DFT results

With r2SCAN+rVV10, we obtain for a rearranged form of bare monoclinic ZrO2(001), after adsorbing 2.8 HCl per nm² (1.07 nm² cell) (remark: a rebuilt layer, which a real surface needn't reach; from a provisional projection) a mean Cl-Zr ICOHP (added Cl bonded to 2 Zr) of -2.90 eV and a mean Cl-Zr bond order ICOBI (added Cl bonded to 2 Zr) of 0.45.